Computed values

Crystal & Symmetry & System & Functional & Result & measured \\
\hline
orthorhombic Cr₃NaF₁₀ & Fdd2 & - & PBE+U & atomic volume 13.8 Å³ per atom & - \\
monoclinic ordered In₀.₅Al₁.₅O₃ & Cm & +0.5% biaxial strain in the (001) plane & HSE06@PBE & calculated band-gap energy 4.77 eV & - \\
rock-salt KCl & Fm-3m & - & PBE & crystallographic density Dx 1.906 g/cm³; mean nearest-neighbor separation 3.190 Å; lattice parameter a 6.381 Å; mean distance between the potassium site and the 6 closest atoms 3.190 Å & density = 1.99 g/cm³ (sylvite, specific gravity), a = 6.28 Å (298 K, x-ray diffraction) \\
monoclinic VW₃Se₂Te₆ & Pm & - & rev-vdW-DF2 & atomic volume 25.1 Å³ per atom & - \\